When a pair made of a Be substitutional and an O substitutional in diamond (C) (net spin 0 μB at charge 0 and 1 μB at charge -1) is calculated with DD-r²SCAN (remark: such values missed their lab check), the Franck–Condon relaxation energy in charge state 0 after a vertical transition from charge state -1 is 0.71 eV, the HR factor, q = 0, starting at the q = -1 geometry is 11, the effective phonon energy ħΩ in charge state 0, along the 0/-1 configuration coordinate is 67 meV, the Franck–Condon relaxation energy in charge state -1 after a vertical transition from charge state 0 is 1.43 eV, the HR factor, q = -1, starting at the q = 0 geometry is 17 and the effective phonon energy ħΩ in charge state -1, along the 0/-1 configuration coordinate is 84 meV.

When Pd on the Ga site in alpha-GaN (charge 0, spin 3/2, about C3v symmetry, nucleus: Ga with 4 N at 1.95 to 1.96 Å, 5.18 Å from the atom with the most spin) is calculated with DD-PBE0 on HSE06 geometries, the ⁶⁹Ga quadrupole coupling constant is 3.40 MHz and the atomic spin population (Voronoi partitioning) is 0.001 electrons.

We ran r2SCAN on an O atom (bonded to 1 In and 2 Ga; 3.21 Å from the defect) at an O vacancy (charge +2; the missing O was bonded to 2 Ga; nearest metals Ga at 2.2 Å, Ga at 2.7 Å, Ga at 2.9 Å, In at 3.4 Å and In at 3.5 Å) in amorphous In-Ga oxide (In:Ga = 1:2) (remark: such values missed their lab check; a learned potential made the glass) and found that its C_Q(¹⁷O) is 5.59 MHz and its EFG asymmetry parameter η is 0.22.

We ran r2SCAN on interstitial carbon close to the interface of Al2O3 with the (0001) face of 4H-SiC (0.6 Å into the amorphous Al2O3 from interface 2, the C face, (000-1), of 4H-SiC against Al2O3, bonded to 1 C + 1 O at charge +2, bonded to 1 Al + 1 C + 1 O at charge -4) (remark: one site in one model; includes a wider rearrangement of the stack; not converged with the cell's size; the same calculation in HSE06 missed its lab check) and found that its defect effective U parameter centered on charge state -1 is -1.70 eV, its defect effective U parameter centered on charge state -2 is 0.67 eV and its defect effective U parameter centered on charge state -3 is -0.28 eV.

We ran r2SCAN on an O atom (bonded to 2 In and 1 Ga; 2.94 Å from the defect) at an O vacancy with one H 2.3 Å away (charge +1; as H on metal; the missing O was bonded to 1 In, 1 Ga and 1 Zn; the metals nearest to the vacant site are In at 2.1 Å, Zn at 2.4 Å, Ga at 3.3 Å, In at 3.5 Å and Zn at 3.7 Å) in amorphous InGaZnO4 of low density (5.24 g/cm³) (remark: such values missed their lab check; a learned potential made the glass; includes a lasting rearrangement of the glass) and found that its C_Q(¹⁷O) is 5.38 MHz and its EFG asymmetry parameter η is 0.72.

We ran PBE0-D3(BJ)//ωB97X-D3(BJ) on the protolytic elimination of HCl from RuCl2(CO)3 + N2H4 to form Ru(NH2NH)Cl(CO)3 in the gas phase (remark: the same calculation in ωB97M-V missed its lab check on activation energies) and found that its H(TS) − ΣH(isolated starting reactants) at 298 K for step 2 of 2 on the singlet path is -46.5 kJ/mol.

We ran ωB97M-V/C-PCM//B3LYP-D4 on the aqueous oxidation of the Ga-P bond of GaCl2(H2O)-PH2 (a cluster model of GaP) by H2O2 (3 further explicit waters, etchant at 1 mol/L, multistep oxidation) (remark: this method missed its lab check; B3LYP-D4 and ωB97M-V disagree, so the saddle may be misplaced; probably too high, as this functional overestimates saddles with a long O-O bond; the metal has fewer neighbors than in many solids, so may react far more easily than its film; the metal may hold too few waters; ωB97M-V's barriers on metals are below measured ones) and found that its largest free energy barrier at 25 °C measured from the reactants or any preceding minimum is 88.9 kJ/mol and its log10 of the per-bond transition state theory rate in s⁻¹ at 25 °C in 1 M etchant is -2.8.

When Tl-substituted InGaZnO4 (R3m, 25% of the Zn sublattice, 3.1×10²¹ cm⁻³) (crystal with Ga and Zn in separate layers, periodic array of neutral dopants, at the undoped r2SCAN lattice, no spin-orbit coupling) is calculated with LAK on r²SCAN geometries (remark: not checked against measurements; its carriers are neither clearly free nor bound), the mean energy of the Tl s level in the conduction band (above the valence band edge) is 3.03 eV, the bottom of the Tl s level in the conduction band (above the valence band edge) is 2.46 eV, the top of the Tl s level in the conduction band (above the valence band edge) is 3.31 eV, the filling of the Tl s level in the conduction band is 39 % and the share on Tl of the Tl s level in the conduction band is 36 %.